Simulation summary

Hf3Ti2Te10 [P-3m1] was studied in PBE+D3(BJ), where its density of states within about 0.4 eV of the Fermi level equals 0.388 states/eV per atom.
Within DFT-PBE, calcium copper phosphide (Ca₂Cu₆P₅) [I4/mmm] (+2% biaxial strain in (001), no Poisson relaxation) is found to have a density of states within about 0.4 eV of the Fermi level of 0.213 states/eV per atom and an energy relative to the unstrained cell of 6.331 meV/atom.
Si₃C₂Ge [Cmc2₁] (at a pressure of 8 GPa) was studied in DFT-PBE (remark: doubtful), where its density of states within about 0.4 eV of the Fermi level equals 0.209 states/eV per atom.
FeNbAs₂Cl₂ [P6̄m2] (AFM, alternating (101̄0) planes) was studied in PBE+D3(BJ), where its density of states within about 0.4 eV of the Fermi level equals 0.497 states/eV per atom, its largest spin moment on one atom equals 1.254 μB and its energy relative to the ferromagnetic start equals -24.72 meV per Fe atom.
Within DFT-PBEsol, TaSiCSn [P3m1] is found to have a density of states within about 0.4 eV of the Fermi level of 0.709 states/eV per atom.
hafnium titanium ruthenium oxide (HfTiRu₂O₈) [P2/m] was studied in DFT-r2SCAN (remark: doubtful: the average over energy may be far from the value at the Fermi level itself, and can even change the other way), where its density of states within about 0.4 eV of the Fermi level equals 0.626 states/eV per atom.
polarite (BiPd) was studied in DFT-r2SCAN, where its density of states within about 0.4 eV of the Fermi level equals 0.449 states/eV per atom.
Within WC, Hf3NbO8 [Amm2] (-3% uniaxial strain along [010]) (remark: doubtful: the average over energy may be far from the value at the Fermi level itself, and can even change the other way) is found to have a density of states within about 0.4 eV of the Fermi level of 0.311 states/eV per atom.